First-principles data

Calculations on a (0001) slab of Cr2Mn (about 12 Å thick ({111} on the underlying cubic axes), with Mo for the outermost Cr) with DFT (PBEsol) yield a net magnetic moment μ of 0.18 μB/atom.

Calculations on a (11-20) slab of CaNiO3 in R-3c, No. 167 (10.6 Å film) with r2SCAN meta-GGA (remark: doubtful: the gap is so narrow that the bands may be crossed or inverted) yield a computed Eg of 0.03 eV.

Calculations on a lead-on-chromium substitution in Ca2CrTaO6 in C2/m, No. 12 (1 in 4) with r2SCAN+rVV10 (remark: not the ground state) yield an energy of substitution of 6.10 eV.

Calculations on a (110) slab of Na5H4F in C2/m, No. 12 (9.5 Å film) with DFT-LDA (remark: doubtful: it includes the strain energy of another functional's geometry) yield an E_surf of 0.65 J/m2.

With vdW-DF, we obtain for Hf2InC in R3m, No. 160 a density of states within about 0.2 eV of the Fermi energy of 0.247 states/eV per atom and an average electron speed at the Fermi level of 6.161 10⁵ m/s.

With DFT (PBEsol), we obtain for Zr4VN4 in I4/m, No. 87 a mean atomic volume of 12.3 Å³/atom.

With r2SCAN+rVV10, we obtain for a (010) slab of Pd5NiGeSi2 in Amm2, No. 38 (22.5 Å film) an E_vac − EF of 4.73 eV.

With v2-sregTM, we obtain for the (110) surface of Ca2AgIn in Fm-3m (10.5 Å film) a density of states within about 0.2 eV of the Fermi energy of 0.701 states/eV per atom.